First-principles data

| formula | case | functional | remark | passivation reaction energy (negative if exothermic) exchanging atoms with F2 molecules and O2 molecules (Fermi level at mid-gap of monolayer WSe2) [eV] |
|---|---|---|---|---|
| an O dangling bond (backed by one Al and one H) with F in place of the O near the interface of amorphous Al2O3 on monolayer WSe2 | 0.8 Å into the amorphous Al2O3 from interface 2 | HISS | one site in one model; includes a wider rearrangement of the stack; its depth differs with its charge; not checked against measurements | -2.09 |